First-principles data

the gas-phase dissociation CF3 → CF2 + F
functional: ωB97M-V//ωB97X-D3(BJ)
remark: not checked against measurements
bond dissociation energy at 0 K: 3.53 eV

vapor-phase elimination of atomic H from H₂S₂ to give HSS, parent molecule: disulfane
functional: r2SCAN-D4//ωB97X-D3(BJ)
remark: not checked against measurements
bond dissociation energy at 0 K: 2.93 eV

vapor-phase elimination of atomic Br from GeClBr₂ to give GeClBr
functional: ωB97M-V//ωB97X-D3(BJ)
remark: not checked against measurements
bond dissociation energy at 0 K: 1.32 eV

gas-phase dissociation MoO2Cl(OMe) → MoO2Cl + OCH3
functional: ωB97M-V//ωB97X-D3(BJ)
remark: not checked against measurements
bond dissociation energy at 0 K: 4.04 eV

vapor-phase elimination of atomic O from BOF to give BF
functional: r2SCAN-D4//ωB97X-D3(BJ)
remark: not checked against measurements
bond dissociation energy at 0 K: 7.61 eV

vapor-phase elimination of atomic H from ZrH₂F₂ to give ZrHF₂
functional: ωB97M-V//ωB97X-D3(BJ)
remark: not checked against measurements
bond dissociation energy at 0 K: 3.15 eV

gas-phase dissociation [Cu(iPr-amd)]2 → Cu(iPr-amd) + Cu(iPr-amd), iPr-amd: N,N'-diisopropylacetamidinato
functional: PBE0-D3(BJ)//ωB97X-D3(BJ)
remark: not checked against measurements
bond dissociation energy at 0 K: 4.29 eV

dissociation of gaseous Ge(SiH₃)₃ into Ge(SiH₃)₂ and SiH₃
functional: ωB97M-V//ωB97X-D3(BJ)
remark: not checked against measurements
bond dissociation energy at 0 K: 2.31 eV

gas-phase dissociation SiMe3(iPr) → SiMe2(iPr) + CH3
functional: r2SCAN-D4//ωB97X-D3(BJ)
remark: not checked against measurements
bond dissociation energy at 0 K: 3.62 eV

vapor-phase elimination of atomic O from RuO₂F to give RuOF
functional: CCSD(T)//ωB97X-D3(BJ)
remark: not checked against measurements; some of this molecule's thresholds have a large triples correction; a ground state's spin is unsure
bond dissociation energy at 0 K: 4.82 eV

vapor-phase elimination of atomic I from TaOI₂ to give TaOI
functional: CCSD(T)//ωB97X-D3(BJ)
remark: not checked against measurements; includes a large, rough spin-orbit shift; a ground state's spin is unsure
bond dissociation energy at 0 K: 3.79 eV

the gas-phase dissociation WO2H(OiPr) → WO2H + OiPr
functional: PBE0-D3(BJ)//ωB97X-D3(BJ)
remark: not checked against measurements
bond dissociation energy at 0 K: 5.03 eV

dissociation of gaseous C₅F₁₀O into CF₃CFC(O)CF₃ and CF₃, parent molecule: perfluoro(3-methyl-2-butanone)
functional: r2SCAN-D4//ωB97X-D3(BJ)
remark: not checked against measurements
bond dissociation energy at 0 K: 2.98 eV

gas-phase dissociation Pt(cod) → Pt + cod, cod: 1,5-cyclooctadiene
functional: B2GP-PLYP-D3(BJ)//ωB97X-D3(BJ)
remark: not checked against measurements; a ground state's spin is unsure
bond dissociation energy at 0 K: 2.74 eV

Os–Br bond in gas-phase OsBr
functional: B2GP-PLYP-D3(BJ)//ωB97X-D3(BJ)
remark: not checked against measurements; includes a large, rough spin-orbit shift
bond dissociation energy at 0 K: 3.02 eV

gas-phase dissociation Si(iPr)4 → Si(iPr)3 + iPr
functional: PBE0-D3(BJ)//ωB97X-D3(BJ)
remark: not checked against measurements
bond dissociation energy at 0 K: 3.27 eV

gas-phase dissociation AlMe2(CH2Ph) → AlMe2 + CH2Ph
functional: B2GP-PLYP-D3(BJ)//ωB97X-D3(BJ)
remark: not checked against measurements; spin-contaminated
bond dissociation energy at 0 K: 3.15 eV

dissociation of gaseous Sn(NH₂)₃ into Sn(NH₂)₂ and NH₂
functional: PBE0-D3(BJ)//ωB97X-D3(BJ)
remark: not checked against measurements
bond dissociation energy at 0 K: 1.26 eV

gas-phase dissociation Sn(O)Me → SnO + CH3
functional: r2SCAN-D4//ωB97X-D3(BJ)
remark: not checked against measurements
bond dissociation energy at 0 K: 0.62 eV

gas-phase dissociation InH2(hmds) → InH(hmds) + H, hmds: bis(trimethylsilyl)amido
functional: r2SCAN-D4//ωB97X-D3(BJ)
remark: not checked against measurements
bond dissociation energy at 0 K: 2.81 eV

vapor-phase elimination of atomic F from SiFCl to give SiCl
functional: CCSD(T)//ωB97X-D3(BJ)
remark: not checked against measurements
bond dissociation energy at 0 K: 6.34 eV

vapor-phase elimination of atomic Cl from Zn(GeH₃)Cl to give Zn(GeH₃)
functional: CCSD(T)//ωB97X-D3(BJ)
remark: not checked against measurements
bond dissociation energy at 0 K: 4.60 eV

vapor-phase elimination of atomic F from MoF(OH) to give Mo(OH)
functional: CCSD(T)//ωB97X-D3(BJ)
remark: not checked against measurements
bond dissociation energy at 0 K: 5.42 eV

the gas-phase dissociation MnOCl2 → MnCl2 + O
functional: r2SCAN-D4//ωB97X-D3(BJ)
remark: not checked against measurements
bond dissociation energy at 0 K: 3.29 eV

dissociation of gaseous YCl₃(AsH₃) into YCl₃ and AsH₃
functional: B2GP-PLYP-D3(BJ)//ωB97X-D3(BJ)
remark: not checked against measurements
bond dissociation energy at 0 K: 0.88 eV

the gas-phase dissociation GeH(NH2)3 → GeH(NH2)2 + NH2
functional: r2SCAN-D4//ωB97X-D3(BJ)
remark: not checked against measurements
bond dissociation energy at 0 K: 3.42 eV

the gas-phase dissociation SiMe3(nPr) → SiMe2(nPr) + CH3
functional: PBE0-D3(BJ)//ωB97X-D3(BJ)
remark: not checked against measurements
bond dissociation energy at 0 K: 3.80 eV

gas-phase dissociation GeCpCl3 → GeCl3 + Cp
functional: B2GP-PLYP-D3(BJ)//ωB97X-D3(BJ)
remark: not checked against measurements
bond dissociation energy at 0 K: 2.70 eV

gas-phase dissociation ScCl2(NEtMe) → ScCl2 + NEtMe
functional: PBE0-D3(BJ)//ωB97X-D3(BJ)
remark: not checked against measurements
bond dissociation energy at 0 K: 3.84 eV

vapor-phase elimination of atomic F from SbOF₂ to give SbOF
functional: CCSD(T)//ωB97X-D3(BJ)
remark: not checked against measurements
bond dissociation energy at 0 K: 2.90 eV

gas-phase dissociation InMeBr → InBr + CH3
functional: ωB97M-V//ωB97X-D3(BJ)
remark: not checked against measurements
bond dissociation energy at 0 K: 0.64 eV

gas-phase dissociation GeF4(NCMe) → GeF4 + MeCN, NCMe: acetonitrile
functional: r2SCAN-D4//ωB97X-D3(BJ)
remark: not checked against measurements
bond dissociation energy at 0 K: 0.36 eV